hydroxyl-covered (0001) face of alpha-Al$_2$O$_3$ bearing 15.3 bridged OH groups per square nanometre, N atom (in C10H24MoN3; bonded to C and Mo; accepting an H bond from O; one of 2 alike) of the adsorbed product of the step O-H* + Mo(NtBu)2(NMe2)2 → O-Mo(NtBu)2(NMe2)* + HNMe2, θ = 0.73 nm⁻²; HSE06 ΔSCF on r2SCAN+rVV10 geometries (remark: not checked against measurements; the product may have lower forms); core-level N 1s binding-energy shift (relative to N bonded to C and Mo in gaseous Mo(NtBu)2(NMe2)2) -0.51 eV
a-InGaZnO$_4$, H atom (neighbours In at 1.79 Å (which has 5 O), In at 2.18 Å (5 O); nearest O at 2.76 and 2.79 Å) at an O vacancy holding two H (charge +2; as one H on metal and a hydroxyl; the missing O was bonded to 3 In and 1 Zn; nearest metals In at 2.0 Å, In at 2.3 Å, In at 2.4 Å, Zn at 2.4 Å and Zn at 3.0 Å); LAK on r2SCAN geometries (remark: such values missed their lab check, which had only other elements; a learned potential made the glass); ²H quadrupole coupling C_Q (eQV_zz/h) 0.059 MHz; electric field gradient asymmetry parameter 0.08